Task: estimate the DFT-r2SCAN result for Ba₂ZnUO₆ (space group Fm-3m).
Answer: electrons per atom (filled shells, Ba 5p) 5.9, band centre from the valence band top (filled shells, Ba 5p) -11.18 eV, electrons per atom (filled shells, Zn 3d) 9.9, band centre from the valence band top (filled shells, Zn 3d) -4.51 eV, electrons per atom (filled shells, U 6d) 1.9 and band centre from the valence band top (filled shells, U 6d) -3.36 eV

Task: estimate the r²SCAN+U result for Sr₂Fe₂O₅ (space group Fmmm).
Answer: electrons per atom (filled shells, Fe 3d) 5.7, band centre from the valence band top (filled shells, Fe 3d) -5.72 eV, electrons per atom (filled shells, O 2p) 5.2 and band centre from the valence band top (filled shells, O 2p) -2.55 eV

Q: What does DFT-r2SCAN give for Ti₄CoNi (space group F-43m)?
A: The electrons per atom (filled shells, Ti 3d) is 2.9, the band centre from the Fermi level (filled shells, Ti 3d) is -1.79 eV, the electrons per atom (filled shells, Co 3d) is 7.9, the band centre from the Fermi level (filled shells, Co 3d) is -2.27 eV, the electrons per atom (filled shells, Ni 3d) is 8.8 and the band centre from the Fermi level (filled shells, Ni 3d) is -2.43 eV.

Task: estimate the r²SCAN+rVV10 result for MnSbTe (space group P21/c).
Answer: electrons per atom (filled shells, Te 5s) 1.8, band centre from the Fermi level (filled shells, Te 5s) -11.95 eV, electrons per atom (filled shells, Te 5p) 4.5 and band centre from the Fermi level (filled shells, Te 5p) -3.52 eV